DFT results

Ba2ZnAsSb (P21/m), (010) surface, 11.5 Å film by r²SCAN+SOC (remark: doubtful: it includes the strain energy of another functional's geometry) → surface energy 0.65 J m⁻²
tetragonal V8W (100) surface (I4/mmm), thickness t = 8.9 Å by r²SCAN+SOC → work function φ 3.74 eV
hexagonal IrAl2 (P-62m) by DFT-PBEsol → frequency of the lowest Γ-point optical mode (negative values denote imaginary frequencies) 95.34 1/cm
monoclinic MnNi3Ga (C2/c) by DFT-PBEsol → density of states within about 0.2 eV of the Fermi energy 0.756 states/eV per atom, spin polarization ratio near the Fermi energy 2.00 %, VRH shear modulus G 74.83 GPa, isotropic Young's modulus in the Voigt–Reuss–Hill (VRH) scheme 198.3 GPa, largest local magnetic moment (spin contribution) 2.946 μ_B, Poisson's ratio (Voigt–Reuss–Hill average) 0.325
monoclinic NbPt4Pd2 (C2/m) by DFT-PBEsol (remark: without LO-TO splitting) → ω_max(Γ) 200 1/cm
cubic NbV4In (F-43m), neutral Va_In center, periodic cell with 24 atoms by r²SCAN+rVV10 (remark: doubtful: the average over energy may be far from the value at the Fermi level itself, and can even change the other way) → density of states within about 0.4 eV of the Fermi energy 1.183 states/eV per atom
hexagonal Sc5Sn3 (P63/mcm), neutral H_i center, supercell of 32 atoms, under tin-rich conditions by DFT-PBEsol → defect formation enthalpy ΔH_f -0.90 eV
tetragonal Ce2Pd2Cd (P4/mbm) by DFT-PBEsol → mean atomic volume 22.2 Å3/atom
tetragonal Ta2WCu (110) surface (P4/mmm), thickness t = 6.9 Å by PET-OMat-S (machine-learned potential) → surface energy 2.49 J m⁻²
trigonal Li2ThBr6 (P-31m), nanosheet, 1L by rVV10 → ionization potential (IP) 7.54 eV
tetragonal Ba4Ca5 (I4/mmm), neutral Va_Ca center (next to 6 Ba and 6 Ca), supercell of 27 atoms, under calcium-rich conditions by DFT-PBEsol → defect formation enthalpy ΔH_f 0.97 eV
ZrTiN2 (P4mm), P substituting for N (site 3 of 6), 1 in 24 by DFT-r2SCAN → unit cell dimension a 3.171 Å, c-axis lattice parameter 13.40 Å, average of the 6 shortest interatomic distances from the doping site 2.387 Å, relative variation of the volume per atom 2.719 %
orthorhombic Mg2La3Au3Sn (Amm2) by HISS → computed energy band gap 0.00 eV
monoclinic Sr3Pt7Zn2 (C2/m), Ga_Zn center, site fraction 1/6 by DFT-PBEsol → density of states within about 0.4 eV of the Fermi energy 0.463 states/eV per atom
bunsenite (NiO), Sb_Ni center, site fraction 1/16 by vdW-DF2 (remark: not the ground state) → density of states within about 0.4 eV of the Fermi energy 0.397 states/eV per atom, spin polarization ratio near the Fermi energy -31.05 %, total magnetic moment per cell 27.93 μ_B, largest local magnetic moment (spin contribution) 1.530 μ_B
Nb2AsP (C2), neutral As vacancy (site 2 of 2), 36-atom cell by DFT-r2SCAN → average outward displacement of the defect's nearest neighbors -0.010 Å, maximum change in position of a host atom 0.062 Å
SrCu4Sn (F-43m), Fe substituting for Cu, 1 in 16 by DFT-HSE06 → computed largest E_g near the Fermi energy 0.232 eV, computed ε(lowest unoccupied) − ε(highest occupied) 0.232 eV, total magnetic moment per cell 3 μ_B, largest local magnetic moment (spin contribution) 2.924 μ_B
rhombohedral CdPbO3 (0001) surface (R-3), thickness t = 10.0 Å by LAK (remark: doubtful: it includes the strain energy of another functional's geometry) → surface energy 0.83 J m⁻²
hexagonal Cu11Al (10-10) surface (P-62m), thickness t = 3.8 Å by BEEF-vdW (remark: doubtful: it includes the strain energy of another functional's geometry) → surface energy 1.47 J m⁻²
EuC2 (I4/mmm), neutral Eu vacancy, 24-atom cell, C-rich by DFT-HSE06 (remark: doubtful: it includes the strain energy of another functional's geometry) → defect formation enthalpy ΔH_f 5.41 eV
WMn2Ga (Fm-3m) by PET-OMat-S (machine-learned potential) → mean atomic volume 13.0 Å3/atom
tetragonal MnAl (101) surface (P4/mmm), thickness t = 8.5 Å by DFT-r2SCAN (remark: doubtful: it includes the strain energy of another functional's geometry) → surface energy 1.70 J m⁻²
BaIrGeO6 (P312), (11-20) surface, 7.7 Å film by DFT-HSE06 (remark: not the ground state) → ionization potential (IP) 7.22 eV
triclinic Na2ZrGe2SO6 (P1), near pair by DFT-HSE06 → unit cell dimension a 5.707 Å, unit-cell parameter b 7.089 Å, c-axis lattice parameter 9.894 Å, shortest S–S distance 3.065 Å